DFT results

tetragonal CuInTe2(110)/cubic AlSb(110) was studied in r²SCAN+rVV10, where its work of separation per unit interface area equals 1.21 J/m², its d_min across the interface equals 2.53 Å and its dipole-induced energy shift at the interface equals -0.04 eV.
Within r²SCAN+rVV10, Im-3m Ra(110) on F-43m GaP(110) (remark: this method failed a lab check: work of separation) is found to have a work of separation per unit area of 1.26 J/m².
monoclinic Ta2O5(110)/tetragonal Ba4Sb2O(001) was studied in r²SCAN+rVV10, where its work of separation per unit area equals 1.23 J/m², its minimum atom–atom distance between film and substrate equals 2.54 Å and its dipole-induced potential shift at the interface equals -0.08 eV.
tetragonal Y2BiO2(001)/tetragonal AgAuF4(100) was studied in r²SCAN+rVV10 (remark: this method failed a lab check: work of separation), where its work of separation per unit area equals 5.49 J/m².